GLLB-SC run on ZrGeSiN₄ [Imma, no. 74] finished: conduction-band effective mass = 0.31 mₑ
DFT (PBEsol) run on Zr₃Pt₂NiGe₃ [P3m1, no. 156], biaxial ε∥ = +0.5%, (112̄0) plane (remark: doubtful) finished: conduction-band effective mass = 1.13 mₑ
HSE06+D3(BJ) run on C₉H₈BrNO [P1̄, no. 2] finished: conduction-band effective mass = 2.56 mₑ
GLLB-SC run on Rb₂TeBr₂Cl₂I₂ [C2/m, no. 12] (remark: doubtful) finished: conduction-band effective mass = 0.74 mₑ
DFT-LDA run on C₁₀H₁₆N₂Se₂ [P1̄, no. 2], under an applied pressure of 1 GPa finished: conduction-band effective mass = 2.46 mₑ
SCC-DFTB+LJ (tight binding) run on C₁₆H₈N₂ [P1̄, no. 2], under an applied pressure of 1 GPa (remark: doubtful) finished: conduction-band effective mass = 9.21 mₑ
r2SCAN meta-GGA run on Hf2GeSiO8 [I-4] finished: conduction-band effective mass = 1.40 mₑ
HLE17 run on In₂Ti₂O₇ [C2/m, no. 12] (remark: doubtful) finished: conduction-band effective mass = 1.75 mₑ